{"compound": "Co2Ni intermetallic", "space_group": "I4_1/amd", "method": "mBEEF", "remark": "doubtful: it includes the strain energy of another functional's geometry", "formation energy from the elements [eV/atom]": -0.1}
{"compound": "zirconium sulfide Zr2S3", "space_group": "C2/m", "method": "r2SCAN+SOC", "remark": "doubtful: it includes the strain energy of another functional's geometry", "formation energy from the elements [eV/atom]": -1.9}
{"compound": "CaSn3GeO9", "space_group": "C2", "method": "PBEsol+D3(BJ)", "remark": "doubtful: it includes the strain energy of another functional's geometry", "formation energy from the elements [eV/atom]": -1.8}
{"compound": "barium gallium germanide BaGa2Ge2", "space_group": "I4/mmm", "method": "hybrid DFT (HSE06)", "remark": "doubtful: it includes the strain energy of another functional's geometry", "formation energy from the elements [eV/atom]": -0.4}
{"compound": "YRhBi2 intermetallic", "space_group": "P4/nmm", "method": "BEEF-vdW", "remark": "doubtful: it includes the strain energy of another functional's geometry", "formation energy from the elements [eV/atom]": -0.5}
{"compound": "Sc3PdGa5 intermetallic", "space_group": "P-62m", "method": "optB88-vdW", "remark": "doubtful: it includes the strain energy of another functional's geometry", "formation energy from the elements [eV/atom]": -0.7}
{"compound": "nickel palladium tin antimonide Ni6Pd2Sn3Sb", "space_group": "Pmm2", "method": "DFT (r2SCAN)", "formation energy from the elements [eV/atom]": -0.1}
{"compound": "W2ReS4Se2", "space_group": "Cm", "system": "sheet, 1 layer", "method": "PET-OMAD-S (machine-learned potential)", "remark": "doubtful: it includes the strain energy of another functional's geometry", "formation energy from the elements [eV/atom]": -0.6}
{"compound": "kermesite (Sb2OS2)", "space_group": "P-1", "system": "sheet, 1 layer", "method": "DFT (r2SCAN)", "remark": "doubtful: it includes the strain energy of another functional's geometry", "formation energy from the elements [eV/atom]": -0.7}
{"compound": "titanium iron phosphide TiFeP", "space_group": "P-62m", "method": "MACE-MPA-0 (machine-learned potential)", "formation energy from the elements [eV/atom]": -1.1}
{"compound": "RbCdGeAs2", "space_group": "P-1", "method": "DFT (PBEsol)", "formation energy from the elements [eV/atom]": -0.3}
{"compound": "CdHg2Se2Te", "space_group": "Cmc2_1", "method": "DFT (PBEsol)", "formation energy from the elements [eV/atom]": -0.3}
{"compound": "potassium cadmium tin sulfide K2CdSnS4", "space_group": "C2", "method": "DFT (r2SCAN)", "formation energy from the elements [eV/atom]": -1.0}
{"compound": "Ba3IrC3N3", "space_group": "P6_3/m", "method": "DFT (r2SCAN)", "formation energy from the elements [eV/atom]": -0.8}
{"compound": "Y4RhAl", "space_group": "F-43m", "method": "DFT (r2SCAN)", "formation energy from the elements [eV/atom]": -0.6}
{"compound": "zirconium titanium nitride ZrTi3N2", "space_group": "Amm2", "method": "hybrid DFT (HSE06)", "remark": "doubtful: it includes the strain energy of another functional's geometry", "formation energy from the elements [eV/atom]": -1.4}
{"compound": "Rb4Ag2PAs", "space_group": "Amm2", "method": "DFT (PBEsol)", "formation energy from the elements [eV/atom]": -0.3}
{"compound": "ZrPtGa intermetallic", "space_group": "P-62m", "method": "hybrid DFT (HSE06)", "remark": "doubtful: it includes the strain energy of another functional's geometry", "formation energy from the elements [eV/atom]": -1.2}
{"compound": "GeSi4", "space_group": "I41/amd", "method": "PET-OMAD-S (machine-learned potential)", "formation energy from the elements [eV/atom]": 0.0}
{"compound": "strontium palladium phosphide SrPdP", "space_group": "P-6m2", "method": "MS-PBEl", "remark": "doubtful: it includes the strain energy of another functional's geometry", "formation energy from the elements [eV/atom]": -1.0}
{"compound": "tungsten molybdenum carbide W3MoC4", "space_group": "P-6m2", "method": "optPBE-vdW", "remark": "doubtful: it includes the strain energy of another functional's geometry", "formation energy from the elements [eV/atom]": -0.2}
{"compound": "TlHgInBr3Cl3", "space_group": "P1", "method": "SevenNet-l3i5 (machine-learned potential)", "formation energy from the elements [eV/atom]": -0.9}
{"compound": "VH4O2Cl2", "space_group": "C2/m", "method": "DFT (r2SCAN)", "remark": "not the ground state", "formation energy from the elements [eV/atom]": -1.3}
{"compound": "hexagonal ScRuSi", "method": "OFR2", "remark": "doubtful: it includes the strain energy of another functional's geometry", "formation energy from the elements [eV/atom]": -0.9}
{"compound": "tantalum tungsten carbide TaWC", "space_group": "P-3m1", "method": "DFT-LDA", "remark": "doubtful: it includes the strain energy of another functional's geometry", "formation energy from the elements [eV/atom]": -0.4}
{"compound": "magnesium manganese iodide Mg2MnI6", "space_group": "P-31m", "method": "PET-OMat-S (machine-learned potential)", "remark": "doubtful: it includes the strain energy of another functional's geometry", "formation energy from the elements [eV/atom]": -1.0}
{"compound": "pseudolyonsite (Cu3V2O8)", "method": "r2SCAN+rVV10", "remark": "not the ground state; doubtful: it includes the strain energy of another functional's geometry", "formation energy from the elements [eV/atom]": -1.7}
{"compound": "In3Se4", "space_group": "C2/m", "method": "MACE-MPA-0 (machine-learned potential)", "formation energy from the elements [eV/atom]": -0.5}
{"compound": "YScAlN3", "space_group": "Cm", "method": "DFT (PBEsol)", "formation energy from the elements [eV/atom]": -1.6}
{"compound": "AuAg2Sn intermetallic", "space_group": "I-4m2", "method": "r2SCAN+rVV10", "formation energy from the elements [eV/atom]": 0.0}
{"compound": "Zr4CN2", "space_group": "Imma", "method": "DFT (r2SCAN)", "formation energy from the elements [eV/atom]": -1.5}
{"compound": "lanthanum gold gallium germanide La3AuGa3Ge2", "space_group": "P-62m", "method": "vdW-DF2", "remark": "doubtful: it includes the strain energy of another functional's geometry", "formation energy from the elements [eV/atom]": -0.5}